MnNiP (P-62m), -1.2% biaxial strain parallel to (0001); SevenNet-0 (machine-learned potential); volume: 11.3 Å³ per atom